When orthorhombic antipolar HfO2 (space group No. 61, Pbca) containing europium on 12.5% of its cation sites and charge-balancing oxygen vacancies on 3.12% of its O sites (cell and ions relaxed to zero stress, single Hf28Eu4O62 SQS cell) is calculated with r2SCAN+rVV10, the effective coordination number of europium is 6.8, the d_mean(Eu), bond length is 2.326 angstrom, the effective coordination number of hafnium is 6.6, the d_mean(Hf), bond length is 2.127 angstrom, the effective coordination number of oxygen is 3.3 and the d_mean(O), bond length is 2.139 angstrom.